DFT results

CsCaTiBr6 in No. 5 was studied in r²SCAN+U+rVV10, where its effective mass of electrons equals 16.00 m_0. Within r²SCAN+rVV10, C8H6AgN3O2 in No. 14 is found to have an effective mass of electrons of 4.10 m_0. SrSn(AsO4)2 in No. 12 was studied in DFT (r2SCAN), where its effective mass of electrons equals 0.47 m_0. Within r²SCAN+U+rVV10, Ni(NH3)2Cl2 in C2/m is found to have an effective mass of electrons of 5.20 m_0. Within DFT (r2SCAN), NaGa(SO4)2 in No. 12 is found to have an effective mass of electrons of 0.68 m_0. CaCeAs2 in No. 166 was studied in r²SCAN+rVV10, where its effective mass of electrons equals 31.00 m_0. Li4Ge in No. 198 was studied in DFT (r2SCAN), where its effective mass of electrons equals 0.40 m_0. Within r²SCAN+U, Na2CrSiO4(CO3) in No. 11 is found to have an effective mass of electrons of 5.00 m_0. Within DFT (r2SCAN), Gd2W2O9 in No. 2 is found to have an effective mass of electrons of 5.00 m_0. RbMg4Sb3 in No. 123 was studied in r²SCAN+rVV10, where its effective mass of electrons equals 0.39 m_0. Within r²SCAN+rVV10, Ag2ScGaSe4 in No. 82 is found to have an effective mass of electrons of 0.87 m_0. Within r²SCAN+rVV10, C10H8N14O10 in No. 2 is found to have an effective mass of electrons of 13.00 m_0. Within DFT (r2SCAN), Rb3Ho(BO3)2 in No. 164 is found to have an effective mass of electrons of 0.55 m_0. Within r²SCAN+rVV10, Ba7Sb4O in No. 12 is found to have an effective mass of electrons of 1.10 m_0. RhPS in No. 29 was studied in DFT (r2SCAN), where its effective mass of electrons equals 0.61 m_0. MgHg3Se4 in P-43m was studied in r²SCAN+rVV10, where its effective mass of electrons equals 0.05 m_0. Within DFT (r2SCAN), KAsF6 in No. 166 is found to have an effective mass of electrons of 0.89 m_0. K2Cu2HfS4 in No. 12 was studied in DFT (r2SCAN), where its effective mass of electrons equals 0.55 m_0. Within r²SCAN+rVV10, CsBeBr3 in No. 12 is found to have an effective mass of electrons of 0.35 m_0. Within r²SCAN+rVV10, GaI3 in No. 14 is found to have an effective mass of electrons of 2.40 m_0. K2S2O6 in P321 was studied in DFT (r2SCAN), where its effective mass of electrons equals 2.30 m_0. Within r²SCAN+rVV10, C6H14N2 in No. 14 is found to have an effective mass of electrons of 1.30 m_0. Ca2GaRhO5 in Cmc21 was studied in DFT (r2SCAN), where its effective mass of electrons equals 1.10 m_0. RbAlF4 in P4/mbm was studied in DFT (r2SCAN), where its effective mass of electrons equals 0.51 m_0.